DFT results

We ran r²SCAN on cleavage fracture on a (111) plane decorated with Pb_Rh substitutional defects in Rh [Fm-3m, No. 225] (Γ_Pb = 4.0 nm⁻² (1 per 4 primitive 2D cells), cell charge q = 0, cleaved between atomic planes spaced by 2.19 Å) (remark: not checked against measurements; r2SCAN probably overstates the clean faces' magnetism) and found that its W_sep(with Pb) − W_sep(pure) per Pb atom for rigid cleavage is -1.51 eV, its maximum traction under rigid separation is 27.2 GPa and its relative change in cohesive strength (peak traction) vs. the pure crystal is -21.3 %.